Simulation summary

PBEsol run on AlCoGe(100) surface (#129), thickness t = 7.8 Å (remark: doubtful: the differences between the cells may be largely numerical noise or rounding) finished: work function = 4.78 eV
r2SCAN+SOC run on Au3In4Sb2 (Immm), (010) surface, 7.0 Å film (remark: doubtful: the cell's symmetry or starting geometry may have kept it from a lower structure) finished: work function = 4.33 eV
r2SCAN run on IrTiP(10-10) surface (#189), thickness t = 5.4 Å finished: work function = 4.28 eV
PBEsol run on HfZr2TiN4 (P-6m2), (11-20) surface, 6.2 Å film finished: work function = 3.74 eV
LDA run on VMo2C2 (R-3m), (11-20) surface, 7.4 Å film finished: work function = 4.49 eV
PBEsol run on Hf2TaIr (P4/mmm), (110) surface, 6.9 Å film finished: work function = 4.35 eV
PBEsol run on GaPdBa, (110) film, ca. 10 Å thick, in the ordered crystal's own setting finished: work function = 2.38 eV
HSEsol run on Sn₇In₂(10-10) surface (#162), thickness t = 19.7 Å finished: work function = 4.05 eV
optB88-vdW run on FeIr4Rh3 (C2/m), (010) surface, 5.4 Å film finished: work function = 4.76 eV
PBEsol run on Sn₆Au₃Pd(11-20) surface (#156), thickness t = 6.8 Å finished: work function = 4.40 eV
HSE06 run on SnNi₂Sb(11-20) surface (#187), thickness t = 5.9 Å finished: work function = 4.50 eV
vdW-DF3-opt1 run on NiFeHf₆(100) surface (#139), thickness t = 11.2 Å finished: work function = 4.05 eV